First-principles data

At the PBEsol+D3(BJ) level, the BeNaP(100) surface (No. 129) (t<sub>film</sub> = 13.1 Å) shows a calculated band gap of 1.32 eV.

At the DFT (PBEsol) level, Ga<sub>8</sub>ZnRu<sub>3</sub>Sc<sub>3</sub> (No. 160) (intermediate pair) shows a density of states within about 0.4 eV of the Fermi level of 0.393 states/eV per atom.

According to HISS, a 2D sheet of TaHfS2Se2 (No. 8) (layer count 1) (remark: doubtful) has a work function of 5.49 eV.

According to DFT (r2SCAN), Sn<sub>3</sub>Pb<sub>5</sub>S<sub>8</sub> (No. 25) has a lattice constant a of 4.173 Å, a lattice constant b of 11.84 Å and a lattice constant c of 8.433 Å.

According to DFT (PBEsol), Ta substituting for Cu in theta-Al2Cu (I4/mcm) (25% Ta) has a density of states within about 0.4 eV of the Fermi level of 0.415 states/eV per atom.

According to hybrid DFT (HSE06), Al-site Pb (PbAl) in Al<sub>4</sub>RhIr<sub>3</sub> (No. 139) (substituted fraction x = 1/16) has a substitution energy of 4.88 eV.

At the HLE17 level, a neutral Mg vacancy (VMg) (site 3 of 3) in ZnMg<sub>6</sub>CaO<sub>8</sub> (No. 123) (simulation box of 32 atoms) (remark: doubtful) shows a net spin moment of the cell of 2 μB.

At the HISS level, the Ga<sub>6</sub>Cu<sub>3</sub>La<sub>2</sub>(10-10) surface (No. 189) (t<sub>film</sub> = 13.1 Å) shows a calculated band gap of 0.00 eV.

At the MACE-MPA-0+D3(BJ) (machine-learned potential) level, a neutral Na vacancy (VNa) (4-fold site) in sodium calcium pyrophosphate (No. 2) (48-atom supercell, elemental reference states) shows a formation energy of 3.40 eV.

According to PET-OMAD-S (machine-learned potential), the IrTiSr(100) surface (No. 129) (t<sub>film</sub> = 10.7 Å) has a surface energy of 1.13 J/m².

At the BEEF-vdW level, CsTlCdTiO4 (I-4) shows a median energy of the optical transitions of 6.290 eV.

At the DFT (r2SCAN) level, Ga substituting for Al (next to 6 Al, 2 Nb, 2 Ti and 2 W) in TiNbWAl5 (P4/mmm) (1 in 20) shows a substitution energy of 0.17 eV.